According to PBEsol on HSE06 geometries, a defect pair of a substitutional In atom and interstitial Fe in diamond cubic Si (charge 0, spin 3/2, about C2v symmetry, nucleus: Si with 4 Si at 2.35 to 2.39 Å and 1 Fe at 2.81 Å, 2.81 Å from the atom with the most spin) has a spin density integrated over the atom's Voronoi cell of -0.008 electrons.
At the r2SCAN on HSE06 geometries level, a defect pair of Hf-site La and interstitial H in m-HfO2 (charge +1, spin 1/2, about C1 symmetry, nucleus: La with 7 O at 2.28 to 2.45 Å and 1 H at 2.85 Å, part of the defect, 2.34 Å from the atom with the most spin) shows a spin density integrated over the atom's Voronoi cell of 0.026 electrons.
At the DFT-HSE06 level, a native C interstitial in 4H-SiC (4H polytype, charge +1, spin 1/2, about C1 symmetry, nucleus: Si with 4 C at 1.83 to 1.88 Å, 2.58 Å from the atom with the most spin, mean of 2 alike) shows a spin density integrated over the atom's Voronoi cell of 0.033 electrons, a s-orbital spin population in the atom's PAW sphere of 0.007 electrons, a net p-electron spin within the atom's projector augmented-wave sphere of 0.016 electrons and an integrated d spin density inside the atomic PAW sphere of 0.007 electrons.
At the DFT-HSE06 level, a defect pair of Si-site C and N-site O in β-Si3N4 (charge 0, spin 1/2, on the N site with 3 Si at a mean 1.73 Å, about Cs symmetry, nucleus: Si with 4 N at 1.73 to 1.78 Å, 2.9 Å from the atom with the most spin, mean of 2 alike) shows a spin density integrated over the atom's Voronoi cell of 0.024 electrons, a s-orbital spin population in the atom's PAW sphere of 0.005 electrons, a net p-electron spin within the atom's projector augmented-wave sphere of 0.008 electrons and an integrated d spin density inside the atomic PAW sphere of 0.003 electrons.
At the DFT-HSE06 level, a defect pair of Si-site Zr and a Si vacancy defect in quartz (SiO2) in P3221 (charge -1, spin 1/2, about C1 symmetry, nucleus: Si with 4 O at 1.61 to 1.62 Å, 4.15 Å from the atom with the most spin) shows a spin density integrated over the atom's Voronoi cell of 0.000 electrons.
According to DFT-HSE06, a native Ge interstitial in zinc-blende Si0.5Ge0.5 (an ordered alloy, charge +1, spin 1/2, about Cs symmetry, nucleus: Si with 4 Ge at 2.40 to 2.51 Å and 1 Si at 2.44 Å, 2.44 Å from the atom with the most spin, mean of 2 alike) (remark: this charge is never the stable one) has a spin density integrated over the atom's Voronoi cell of 0.038 electrons, a s-orbital spin population in the atom's PAW sphere of 0.005 electrons, a net p-electron spin within the atom's projector augmented-wave sphere of 0.007 electrons and an integrated d spin density inside the atomic PAW sphere of 0.003 electrons.